| Compound | Symmetry | Theory | Cell volume per atom [Å³/atom] |
|---|---|---|---|
| tetragonal zirconium nickel phosphide (ZrNi2P2) | No. 139 | optPBE-vdW | 13.4 |